Simulation summary

1. rhombohedral ordered Hf0.25Zr0.75Se2 [R-3m], 2D sheet, 3L: HSE06+D3 ⟨d_NN⟩ 2.670 Å, thickness between the outermost atoms 16.00 Å, average interlayer spacing 6.433 Å
2. tetragonal ordered PbSe0.4Te0.6(100) surface [I4/mmm], 8.9 Å thick: r2SCAN ⟨d_NN⟩ 2.983 Å, geometric slab thickness excluding atomic radii 7.586 Å, smallest interatomic separation 2.884 Å
3. orthorhombic Y2Cu2Ga(110) surface [Cmmm], 11.6 Å thick: r2SCAN ⟨d_NN⟩ 2.653 Å, geometric slab thickness excluding atomic radii 10.28 Å, smallest interatomic separation 2.462 Å
4. Sc2Zn2Sn, film with its surfaces parallel to the (100) planes, approximately 10 Å thick, indexed in the ordered unit cell, with Hf on the outermost Sc sites: PBEsol ⟨d_NN⟩ 2.654 Å, thickness between the outermost atoms 9.024 Å, distance from a substituted site to the nearest host atom in the film 2.732 Å
5. orthorhombic InGaNAs(110) surface [Pmc21], 6.6 Å thick: r2SCAN ⟨d_NN⟩ 2.078 Å, geometric slab thickness excluding atomic radii 5.550 Å, smallest interatomic separation 1.835 Å
6. Sn2PtS4Se2 [Cm], sheet, 1 layer: HSE06+D3 ⟨d_NN⟩ 2.486 Å, thickness between the outermost atoms 3.067 Å, a 3.654 Å, cell parameter along the b axis 18.87 Å
7. orthorhombic Cs2LiSb(010) surface [Cmcm], 13.1 Å thick: HSE06 ⟨d_NN⟩ 3.173 Å, geometric slab thickness excluding atomic radii 12.65 Å, smallest interatomic separation 2.598 Å
8. trigonal ZnIr2Sn2(0001) surface [P-3m1], 11.0 Å thick: r2SCAN ⟨d_NN⟩ 2.674 Å, geometric slab thickness excluding atomic radii 9.149 Å, smallest interatomic separation 2.654 Å
9. TiCoAl [P-62m], (10-10) surface, 8.0 Å film: r2SCAN ⟨d_NN⟩ 2.383 Å, geometric slab thickness excluding atomic radii 6.572 Å, smallest interatomic separation 2.301 Å
10. tetragonal TaWGe2Si2(110) surface [P4/mmm], 11.6 Å thick: r2SCAN ⟨d_NN⟩ 2.587 Å, geometric slab thickness excluding atomic radii 9.717 Å, smallest interatomic separation 2.435 Å
11. orthorhombic Fe5As(010) surface [Cmmm], 5.9 Å thick: PBEsol ⟨d_NN⟩ 2.423 Å, geometric slab thickness excluding atomic radii 4.028 Å, smallest interatomic separation 2.415 Å
12. rhombohedral Sc6ReO12(11-20) surface [R-3], 9.2 Å thick: HSE06 ⟨d_NN⟩ 1.945 Å, geometric slab thickness excluding atomic radii 8.382 Å, smallest interatomic separation 1.760 Å
13. Sc5Rh6Ga [Immm], (001) surface, 20.0 Å film: r2SCAN ⟨d_NN⟩ 2.672 Å, geometric slab thickness excluding atomic radii 18.13 Å, smallest interatomic separation 2.573 Å
14. tetragonal Zr5Te4(101) surface [I4/m], 3.6 Å thick: r2SCAN ⟨d_NN⟩ 2.842 Å, geometric slab thickness excluding atomic radii 3.854 Å, smallest interatomic separation 2.749 Å
15. Y2SiS [I41/amd], (001) surface, 11.3 Å film: r2SCAN ⟨d_NN⟩ 2.812 Å, geometric slab thickness excluding atomic radii 8.787 Å, smallest interatomic separation 2.743 Å
16. orthorhombic LaPdGaAl2(100) surface [Imm2], 8.6 Å thick: r2SCAN ⟨d_NN⟩ 2.650 Å, geometric slab thickness excluding atomic radii 6.699 Å, smallest interatomic separation 2.445 Å